Computed values

* Ca2O6VZr in P4/mmm: PBEsol near-EF spin polarization 80.42 %
* CrMoS6 in P4/mmm, at 4 GPa: vdW-DF-C09 near-EF spin polarization 21.48 %, maximum local spin moment 0.683 μB